Calculated properties

Ga₄Al₂N₄SbP (Cm) (ε_biax = +1.5% in the (100) plane) was studied in DFT-PBEsol, where its volume equals 15 Å^3/atom.

NaInI4 (I-4) was studied in DFT (LDA) (remark: doubtful: it relaxed to a cell whose proportions differ from the given one's by over 8%), where its hole effective mass (harmonic mean over directions) equals 0.835 mₑ.